Ag3TaSe2Te2 (space group Cmm2), Br substituting for Te, 1 in 8 by LC-ωPBE (remark: doubtful) → calculated max. energy gap near E_F 6.225 eV
BeCd4Te5 (space group Cm), Se substituting for Te (next to 1 Be), 1 in 15 by DD-r²SCANH+SOC → calculated max. energy gap near E_F 1.831 eV, calculated energy of the lowest unoccupied state relative to the highest occupied state 1.831 eV